Computed values

SrMn2(P2O7)2 (P-1) | r²SCAN+U | u_rms(Sr) along a at 298 K 0.121 Å | rms vibrational amplitude of Sr in the b direction at 298 K 0.094 Å | root-mean-square displacement of strontium along the c axis at 298 K 0.110 Å | u_rms(Mn) along a at 298 K 0.070 Å | rms vibrational amplitude of Mn in the b direction at 298 K 0.074 Å | root-mean-square displacement of manganese along the c axis at 298 K 0.075 Å
orthorhombic ScFe2Si2 (Pbcm) | DFT-r2SCAN | u_rms(Si) along a at 298 K 0.064 Å | rms vibrational amplitude of Si in the b direction at 298 K 0.063 Å | root-mean-square displacement of silicon along the c axis at 298 K 0.068 Å
monoclinic CuNiF4 (P21/c) | r²SCAN+U | u_rms(Cu) along a at 298 K 0.078 Å | rms vibrational amplitude of Cu in the b direction at 298 K 0.086 Å | root-mean-square displacement of copper along the c axis at 298 K 0.088 Å | u_rms(Ni) along a at 298 K 0.074 Å | rms vibrational amplitude of Ni in the b direction at 298 K 0.078 Å | root-mean-square displacement of nickel along the c axis at 298 K 0.077 Å
hexagonal Ba3Fe2PtO9 (P63mc) | r²SCAN+U | root-mean-square displacement of oxygen along the c axis at 298 K 0.089 Å | u_rms of O perpendicular to c at 298 K 0.088 Å